DFT results

Task: estimate the HSE06 result for Ca on Hf's site next to F on O's site in monoclinic HfO2 in P21/c (charge 0, spin 1/2, on the O site with 3 Hf at a mean 2.08 Å, about C1 symmetry, nucleus: Hf with 7 O at 2.02 to 2.34 Å, 2.04 Å from the atom with the most spin) (remark: this charge is never the stable one; the isotropic part lacks core polarization).
Answer: A$_{iso}$(¹⁷⁷Hf) -26.8 MHz and ¹⁷⁷Hf dipolar HFC A$_{dip}$ (A∥ = A$_{iso}$ + 2A_dip) -1.08 MHz